First-principles data

AlSbSe4 (C2/m), V(Al)⁰ defect, 36-atom cell; r²SCAN+D3(BJ); density of states within about 0.4 eV of the Fermi energy 0.274 states/eV per atom
B4PAs2Sb (R3m), neutral As vacancy (site 1 of 2), 32-atom cell, from the pure elements; r²SCAN (remark: doubtful: the cell, or its vacuum, may be too small for this result); ΔEf 4.19 eV
In3GaAl2P6 (Pm), V(P)⁰ defect (site 6 of 6), 24-atom cell; revTPSS; total spin moment per cell 0.925 Bohr magnetons; largest single-site spin moment (m_max) 0.086 Bohr magnetons
CaLaAg4Si4 (P4/mmm), As(Si) defect (site 1 of 2), 1 in 16; SCAN+rVV10; density of states within about 0.4 eV of the Fermi energy 0.256 states/eV per atom
RbK2P (Fm-3m), S(P) defect, 1 in 8; rMS-RPBEl (remark: doubtful: the moment doesn't fit the electron count, so bands are partly filled on this k-mesh); total spin moment per cell 0.748 Bohr magnetons; largest single-site spin moment (m_max) 0.024 Bohr magnetons
BaAuCu (P-6m2), Pt(Au) defect, 1 in 8; LDA (remark: doubtful: it includes the strain energy of another functional's geometry); energy of substitution -0.23 eV
In4Ga4PSb7 (Pm), neutral Sb vacancy (site 3 of 7), 32-atom cell, from the pure elements; r²SCAN+rVV10 (remark: doubtful: it includes the strain energy of another functional's geometry); ΔEf 2.46 eV
La3BiO7 (Cmcm), Ba substituting for La (7-fold site), 1 in 12; PBEsol (remark: doubtful); total spin moment per cell 0.488 Bohr magnetons; largest single-site spin moment (m_max) 0.282 Bohr magnetons
Y5Ge3 (P63/mcm), Sb(Ge) defect, 1 in 12; HSE06; energy of substitution -0.42 eV
NaScAs2O7 (C2), Sn(As) defect, 10% Sn; HSE06; lattice parameter a 6.994 angstrom; lattice parameter b 8.772 angstrom; c 4.885 angstrom; mean distance between the dopant and its 4 nearest neighbours 1.954 angstrom; relative variation of the volume per atom 1.520 %
ZnSi2O5 (0 0 1) surface (Cmcm), 4.9 Å film; HSE06; IP 8.34 eV
InAl2AsSb2 (P1), V(Sb)⁰ defect (next to 3 Al and 1 In), 24-atom cell; r²SCAN; avg. 1NN radial relaxation around the defect (+ outward, − inward) -0.277 angstrom; maximum atomic displacement in the host lattice 2.216 angstrom
Ca2AgSi3 (Fmmm), Pd(Ag) defect, 1 in 4; HSE06; energy of substitution -1.64 eV
MgYSn2 (I-42m), Mg(i)⁰ defect, 32-atom cell; PBEsol; density of states within about 0.4 eV of the Fermi energy 0.311 states/eV per atom
TaNbWMo (1 1 0) surface (P4mm), 6.8 Å film; vdW-DF-C09; density of states within about 0.2 eV of the Fermi energy 1.073 states/eV per atom
Hf3ZrSe12 (Cm); r²SCAN+D3(BJ); mixing energy relative to HfSe3 and ZrSe3 in the P21/m structure 0.044 meV per atom
CaMoO4 (I41/amd), (110) surface, 10.4 Å film; MS1 (remark: doubtful: it includes the strain energy of another functional's geometry); specific surface energy 0.51 J m⁻²
La2Ir4ZnGe3 (P-4m2); r²SCAN; lattice parameter a 4.245 angstrom; c 10.34 angstrom
CoPt, (10-10) thin film, about 9 Å thick, with Ni for the outermost Pt; HSE06; work function 4.84 eV
Mg3Nb6O11 (P-3m1); HSE06; calculated largest gap near EF 1.253 eV; calculated gap between the highest occupied and lowest unoccupied levels 1.253 eV
Y2PtAg (P4/mmm); WC (remark: doubtful: it includes the strain energy of another functional's geometry); formation energy -0.79 eV per atom
ZnSe (R3m), (11-20) surface, 8.0 Å film; LDA; EA 3.92 eV [measured: ZnSe (F-43m): electron affinity = 4.09 eV (300 K)]
Sr2Fe2OSe2F2 (1 0 0) surface (I4/mmm), 4.0 Å film; HSE06 (remark: doubtful: it includes the strain energy of another functional's geometry); specific surface energy 0.60 J m⁻²
Sr3Pd7Al2 (C2/m), V(Sr)⁰ defect (16-fold site), 36-atom cell, from the pure elements; PBEsol (remark: doubtful); ΔEf 2.21 eV
Ni2AuInSb (P3m1); LDA; density of states within about 0.2 eV of the Fermi energy 0.404 states/eV per atom
As2Se3 (C2/m), Mn(As) defect (6-fold site), 1 in 12; PBEsol+DMFT; maximum long-time d-shell magnetic moment in the paramagnetic phase 4.152 Bohr magnetons; largest instantaneous d-shell magnetic moment 4.252 Bohr magnetons
MgZnGa4O8 (R3m); evGW0@r²SCAN; calculated largest gap near EF 4.726 eV; calculated gap between the highest occupied and lowest unoccupied levels 4.726 eV [measured: Zn0.5Mg0.5Ga2O4 (alloy, spinel, Fd-3m): optical gap = 4.75 eV (single crystal, optical absorption)]
Y2CI2 (P-3m1), two-dimensional crystal, 2 layers; r²SCAN+D3(BJ); electron effective mass m* 0.36 m₀
Rb2CaSn2Se4 (C2/m), (010) surface, 6.2 Å film; BEEF-vdW (remark: doubtful: the cell's symmetry or starting geometry may have kept it from a lower structure); calculated energy gap 1.42 eV
Hf4Nb2C3N3 (P2/m), C(i)⁰ defect, 24-atom cell, from the pure elements; LDA (remark: doubtful: it includes the strain energy of another functional's geometry); ΔEf 4.77 eV
AgZn2Ga (1 1 0) surface (P4/mmm), 7.2 Å film; r²SCAN+D4+SOC; work function 4.40 eV
Tl2CdGeS4 (0 0 1) surface (I-42m), 9.7 Å film; LDA (remark: doubtful: it includes the strain energy of another functional's geometry); specific surface energy 1.00 J m⁻²